First-principles data

1. a free-standing (112) film of 8 cation layers cut from tetragonal (P42/nmc) HfO2, indexed on a 3.6 × 3.6 × 5.2 Å cell, with 3 HCl taken up on each face per 36 Å² cell: r2SCAN+rVV10 (remark: not checked against measurements; it may have no barrier to the lower form; sensitive to the arrangement of H; only metastable) mean bond length in cation layer 7 (counted from the face with the higher vacuum level) 2.157 Å, mean bond length in cation layer 8 (counted from the face with the higher vacuum level) 2.198 Å
2. unsupported (110) nanosheet comprising 8 cationic layers of m-Hf$_{0.5}$Zr$_{0.5}$O$_{2}$ (P21/c), alternating planes of hafnium and zirconium, uptake of 3 NH$_{3}$ per 38 Å² cell on each face: r2SCAN+rVV10 (remark: not checked against measurements; some molecules are loosely bound and turn easily; sensitive to the arrangement of H) mean bond length in cation layer 7 (counted from the face with the higher vacuum level) 2.149 Å, mean bond length in cation layer 8 (counted from the face with the higher vacuum level) 2.125 Å